Simulation summary

a bilayer of boron phosphide on MoSSe (S-Mo-Se from the bottom) in AbA Ac stacking, sites lettered from the bottom, anions in capitals, strained to a common lattice / HSE06-D3(BJ) on r²SCAN+rVV10 geometries (remark: not checked against measurements; sensitive to the layer spacing, which this method didn't relax) / energy relative to AbA Ba stacking 42.94 meV per unit cell